{"compound": "PtPb", "space_group": "P63/mmc", "method": "r²SCAN", "remark": "not checked against measurements", "EPC constant λ": 0.777, "transport electron-phonon coupling constant λtr along a": 0.666, "λtr along the c axis": 0.728, "ω_log [meV]": 7.15}